Simulation summary

According to DFT-HSE06, Pb3Zn4S5Se2 [R3m, rhombohedral] has a theoretical band-gap energy of 0.80 eV.
At the DFT-PBEsol level, RaMgSbH [P3m1] (on the lattice of RaMgAsH) shows a θD from elastic constants of 248.4 K.
According to OFR2, Co3Ni7 [C2/m] (remark: doubtful: it includes the strain energy of another functional's geometry) has a heat of formation of 0.00 eV per atom.
At the PET-OMat-S (machine-learned potential) level, Cu8Ga [I4/mmm, tetragonal] shows a B0 of 134 GPa.
According to EAM (force field), TaW3 [Immm, orthorhombic] (+3% (100) biaxial strain, out-of-plane dimension fixed) has a strain energy per atom of 52.84 meV/atom and a mean in-plane stress (negative in compression) of 16.04 GPa.
At the HSE06+D3(BJ) level, C12H12Cl4N2Ni [P-1, triclinic] shows a conduction-band effective mass of 1.11 m_0.
At the DFT-r2SCAN level, RuNiPtTi [F-43m, cubic] shows a magnetic moment per atom of 0.35 μ_B/atom.
According to DFT-HSE06, ReO3 [P6/mmm] (on the lattice of WO3) has a theoretical band-gap energy of 0.00 eV. Measurements on unstrained ReO3 (phase not stated) find a band gap of 0 eV (metallic, no gap).
According to DFT-r2SCAN, Cu6SiO8 [Fm-3m, cubic] (pressurized to 6 GPa) has an a of 8.841 Å, a theoretical density of 5.165 g cm⁻³, a mean nearest-neighbour (NN) spacing of 1.888 Å and an average of the 8 shortest interatomic distances from the Si site of 2.034 Å.
At the DFT-HSE06 level, HfNb2Si2C5 [R3m, rhombohedral] (remark: doubtful: it includes the strain energy of another functional's geometry) shows a heat of formation of 0.02 eV per atom.
At the DFT-r2SCAN level, Hf3RhCo2Al3 [P-62m] shows a B0 of 164 GPa.
At the PET-OMat-S (machine-learned potential) level, CsSrBi [P4/nmm, tetragonal] (pressurized to 1 GPa) shows a cell volume per atom of 48.2 Å³/atom.
According to r2SCAN+rVV10, Ti4MoWSe2Te10 [Cm, monoclinic] (uniaxial strain ε = -2% along [010]) has a cell volume per atom of 25.9 Å³/atom.
According to r2SCAN-L, Co2AsO6 [P-31m, trigonal] has a near-Fermi-level density of states (DOS, window half-width ≈ 0.2 eV) of 0.519 states/eV per atom, a spin polarisation near the Fermi level of -78.58 % and a largest on-site spin moment of 0.273 μB.
According to DFT-PBEsol, Y3ZnGa2 [I4/mmm] (+1.5% biaxial strain in the (001) plane) has a cell volume per atom of 22.1 Å³/atom.
At the SevenNet-0 (machine-learned potential) level, trilithium phosphate (Li3PO4) [I-42m, tetragonal] shows a GH of 38.12 GPa, a Hill-averaged Young's modulus of 96.32 GPa, an elastic stiffness coefficient c11 of 107.7 GPa, an elastic stiffness coefficient c12 of 41.88 GPa, an elastic stiffness coefficient c13 of 53.74 GPa and an elastic stiffness coefficient c33 of 96.79 GPa.
At the DFT-PBEsol level, Ca3FeNb2O9 [P-3m1, trigonal] (pressurized to 3 GPa) shows a volumetric strain of -1.684 %.
According to DFT-HSE06, Cs2NaSbClF5 [I4mm, tetragonal] has a heat of formation of -2.47 eV per atom.
At the MACE-MPA-0 (machine-learned potential) level, cubic perovskite GeTiO3 (remark: without LO-TO splitting) shows a top zone-centre optical mode of 521 1/cm.
At the DFT-PBEsol level, Cd6ZnS2Se5 [R3m, rhombohedral] ((0001) biaxial strain, ε = -3.6%) shows a conduction-band effective mass of 0.06 m_0.
According to DFT-PBEsol, CoNi2Ga [P4/mmm, tetragonal] ((001) biaxial strain, ε = -2%) has a cell volume per atom of 10.8 Å³/atom.
According to DFT-r2SCAN, FeIn4 [Im-3m, cubic] has a heat of formation of 0.03 eV per atom.
According to GAM, TiSi3VC5 [P3m1, trigonal] (in the TiSi3TaC5 lattice) has a near-Fermi-level density of states (DOS, window half-width ≈ 0.2 eV) of 0.265 states/eV per atom, a spin polarisation near the Fermi level of 18.73 % and a largest on-site spin moment of 0.772 μB.
According to DFT-r2SCAN, Hf4TiAl3 [Fmmm, orthorhombic] ((001) biaxial strain, ε = +4.5%) has an a of 6.433 Å, a lattice parameter b of 8.286 Å, a lattice parameter c of 11.86 Å, a theoretical density of 8.854 g cm⁻³, a mean nearest-neighbour (NN) spacing of 2.943 Å and a shortest Ti–neighbor distance in the first coordination shell of 2.933 Å.